Simulation summary

rhombohedral Zr₃TiS₈ (R3̄m, No. 166) (under 2 GPa pressure) was studied in PET-MAD-S 1.6+D3(BJ) (machine-learned potential), where its volume per atom equals 21.2 Å³/atom.

Zr4In2AlGa (Cmmm) (-1% biaxial strain in the (001) plane) was studied in PET-OMat-S (machine-learned potential), where its volume per atom equals 20.5 Å³/atom.

Within r2SCAN meta-GGA, orthorhombic PbSnMgTe₃ (Imm2, No. 44) is found to have a volume per atom of 31.4 Å³/atom.

monoclinic TaWMo₂S₈ (Cm, No. 8) (-3.6% equibiaxial strain in (100)) was studied in rev-vdW-DF2, where its volume per atom equals 17.1 Å³/atom.